Computed values

hybrid DFT (HSE06) gives interstitial As in HfO2 (space group Pca21) a charge-state transition level (−/3−) referenced to the VBM of 3.99 eV and a charge-state transition level (−/3−) under the CBM of 2.09 eV.
r²SCAN+rVV10 gives TaNb2Te6 (space group Cm) an exfoliation energy per unit area of 27.9 meV/Å², a per-atom exfoliation energy of 111 meV per atom, a monolayer density of states at the Fermi level of 0.53 per eV per atom, a vacuum potential jump across the isolated layer of 0.02 eV and a layer thickness z_max − z_min from atomic coordinates of 3.98 angstrom.
DFT (r2SCAN) predicts that Sc5Sn3Si(10-11) surface (space group P63/mcm) (terminated by half a plane of Sc2Si, with Sn beneath) has a work function Φ of 3.6 eV.
r²SCAN+U predicts that a random alloy of Sr1.333Ba0.667Ti6O13 (space group C2/m) has a site-averaged size of the atomic-sphere spin moment on titanium of 0.16 Bohr magnetons.
r²SCAN with HSE06 band edges predicts that V_O in trirutile MgTa2O6 (lattice site 8j, frac. coords. 0.3 0.3 0.32, grown under conditions where the defect forms most readily) (remark: further charges may be stable) has a defect formation enthalpy with the Fermi energy at midgap of -0.69 eV.
r²SCAN+rVV10 gives HfSe3 (space group P21/m) a NN Se–Se separation of 2.36 angstrom and a NN Hf–Se separation of 2.71 angstrom.
r²SCAN with HSE06 band edges predicts that Ge_B in okayamalite (Ca2SiB2O7) has a charge-state transition level (+/−) referenced to the VBM of 4.38 eV, a charge-state transition level (+/−) under the CBM of 3.34 eV, a charge-state transition level (−/3−) referenced to the VBM of 6.06 eV and a charge-state transition level (−/3−) under the CBM of 1.66 eV.
hybrid DFT (HSE06) predicts that La2HfVN5(100) surface (space group Cmc21) (La2HfVN5-terminated, with La2HfVN5 beneath, from the bulk band edges) has an E_vac − E_CBM of 2.1 eV.
DFT (r2SCAN) gives Y5Co5Ga(011) surface (space group Cmcm) (Co-terminated, with Y, Y, YCo2, Y and YCo2 beneath) a work function Φ of 3.0 eV.
r²SCAN+rVV10 predicts that C9H4FeN2O4(10-2) surface (space group P21/c) (OH-terminated, with H beneath, from the bulk band edges) has an E_vac − E_CBM of 2.9 eV.
r²SCAN+U+rVV10 gives CdCl2-type NiI2(10-110) surface (I-terminated, with Ni beneath, from the bulk band edges) an E_vac − E_CBM of 4.4 eV.
DFT (r2SCAN) gives YZr2N3(101) surface (space group I4/mmm) (Y-terminated, with N beneath and, on the other side, N-terminated, with Zr, N and Zr beneath) a mean surface energy γ of 2.49 J m-2 and an average tensile surface stress (τ_11 + τ_22)/2 of 0.9 N/m.
r²SCAN+rVV10 with HSE06 band edges gives Cl_Br in Mg2BrCl3 (space group R-3m) (Δμ at the growth limit of lowest defect ΔH_f) a defect formation energy at the valence band maximum (q = 0) of 0.01 eV, a defect formation energy at the valence band maximum (q = -1) of 7.31 eV and a defect formation energy at the valence band maximum (q = -2) of 13.96 eV.
DFT (r2SCAN) predicts that YCu2O4(110) surface (space group C2/c) (terminated by half a plane of Cu, with YO beneath) has a mean tensile surface stress (τ_11 + τ_22)/2 of 0.3 N/m.
DFT (r2SCAN) gives the (C_N–Si_N) defect complex in beta-Si3N4 (space group P63/m) (remark: the host may rearrange around C_N–Si_N(+4); C_N–Si_N(+4) may not be converged; the host may rearrange around C_N–Si_N(+2)) a charge-state transition level (4+/2+) referenced to the VBM of -0.56 eV.
r²SCAN+rVV10 gives GdOI (space group P4/nmm) an exfoliation energy per unit area of 16.5 meV/Å², a per-atom exfoliation energy of 43 meV per atom and an ionization potential of the 2D sheet of 6.67 eV.